Simulation summary

We ran transition-state theory on ωB97M-V//r2SCAN+rVV10 on H2 adsorbed on amorphous HfO2 with 6.7 OH per nm², carrying the product of O-H* + Mo(NtBu)2(NMe2)2 → O-Mo(NtBu)2(NMe2)* + HNMe2 (2.39 nm² cell) (remark: not checked against measurements; one patch of a glass that a learned potential made; the reference surface relaxed to a lower form) and found that its log10 of the molecular desorption rate constant in s⁻¹ at 150 °C is 12.7, its log10 of the molecular desorption rate constant in s⁻¹ at 250 °C is 12.7, its log10 of the molecular desorption rate constant in s⁻¹ at 350 °C is 12.7 and its log10 of the molecular desorption rate constant in s⁻¹ at 450 °C is 12.7.